Computed values

Task: estimate the PET-OMat-S (machine-learned potential) result for InGa2Al2Sb5 (space group R3m).
Answer: lowest optical phonon at the zone centre (negative if imaginary) 27.74 cm⁻¹, mean lattice thermal conductivity at 300 K 10.89 W/(m K), lattice thermal conductivity across the c axis at 300 K 12.46 W/(m K), lattice thermal conductivity along the c axis at 300 K 7.747 W/(m K) and mean lattice thermal conductivity at 300 K with a single isotope of each element 11.00 W/(m K)

Q: What does r²SCAN give for Hg4Mg3Se2Te5 (space group R3m, rhombohedral)?
A: The lowest optical phonon at the zone centre (negative if imaginary) is 13.73 cm⁻¹.

Task: estimate the PET-OMat-S (machine-learned potential) result for YZnNiGe2 (space group I-4m2, tetragonal).
Answer: lowest optical phonon at the zone centre (negative if imaginary) 57.16 cm⁻¹

Q: What does GFN1-xTB (tight binding) give for Sn2GeSi5 (space group Cmm2, orthorhombic)?
A: The lowest optical phonon at the zone centre (negative if imaginary) is 50.76 cm⁻¹.

Task: estimate the GGA-PBEsol result for Ta2V3Cr (space group R-3m, rhombohedral).
Answer: lowest optical phonon at the zone centre (negative if imaginary) 164.0 cm⁻¹

Q: What does rVV10 give for NbMoSeTe3 (space group P3m1)?
A: The lowest optical phonon at the zone centre (negative if imaginary) is 20.67 cm⁻¹.

Q: What does r²SCAN give for MgPdAu6 (space group I4/mmm, tetragonal)?
A: The lowest optical phonon at the zone centre (negative if imaginary) is 46.35 cm⁻¹.

Q: What does r²SCAN give for Sn3Si2 (space group Imm2) (+1% uniaxial strain along [010], other dimensions held)?
A: The lowest optical phonon at the zone centre (negative if imaginary) is 40.02 cm⁻¹.

Task: estimate the r²SCAN result for Li2HgSiS3Se (space group Cm, monoclinic).
Answer: lowest optical phonon at the zone centre (negative if imaginary) 47.50 cm⁻¹

Q: What does rVV10 give for SbN9 (space group R-3)?
A: The lowest optical phonon at the zone centre (negative if imaginary) is 60.88 cm⁻¹.

Q: What does GGA-PBEsol give for Ti2Co2Ag (space group Immm, orthorhombic)?
A: The lowest optical phonon at the zone centre (negative if imaginary) is 86.91 cm⁻¹.

Task: estimate the GGA-PBEsol result for Zr2AlC (space group P63/mmc, hexagonal) (in the Nb2AlC lattice).
Answer: lowest optical phonon at the zone centre (negative if imaginary) 81.44 cm⁻¹